PBEsol gives Heusler ScPd2Al in Fm-3m a PBEsol temperature derivative of pressure at constant volume and 300 K of 5.83 MPa/K.

PBEsol predicts that L12 LiAl3 has a PBEsol temperature derivative of pressure at constant volume and 300 K of 3.64 MPa/K.